{"compound": "As2Se3 (arsenic triselenide)", "space_group": "#12", "system": "gold in an interstitial position (Au_i)", "method": "DFT-HSE06", "Au–Se nearest-neighbour bond length for charge +3 [Å]": 2.43, "Au–Se nearest-neighbour bond length for charge +1 [Å]": 2.42, "Au–Se nearest-neighbour bond length for charge -1 [Å]": 2.47}